Calculated properties

ordered Ba0.25Ca0.75Te (#123)
functional: MACE-MPA-0 (machine-learned potential)
formation energy: -1.7 eV/atom

Zr6RhSn (Pm-3)
functional: PET-OMat-S (machine-learned potential)
formation energy: -0.3 eV/atom

RbO2Cl (#63)
functional: PBEsol
formation energy: -0.8 eV/atom

barium magnesium cadmium oxide Ba3MgCd2O6 (#5)
functional: PBEsol
formation energy: -2.1 eV/atom

cesium silver gold telluride Cs2AgAuTe2 (#187)
functional: r²SCAN
formation energy: -0.8 eV/atom

intermetallic Hf2MoPd (#225)
functional: LDA
formation energy: -0.5 eV/atom

scandium zirconium oxide Sc3ZrO (#221)
functional: r²SCAN
formation energy: -1.2 eV/atom

Sc2TiAlN (P4/mmm)
functional: MACE-MPA-0 (machine-learned potential)
formation energy: -1.0 eV/atom